Within AM05, yttrium zirconium telluride (YZrTe) (P4/nmm) (remark: doubtful: it includes the strain energy of another functional's geometry) is found to have an E_form of -0.9 eV per atom.
Within r²SCAN, Mo₂BSn (P6₃/mmc) is found to have an E_form of -0.1 eV per atom.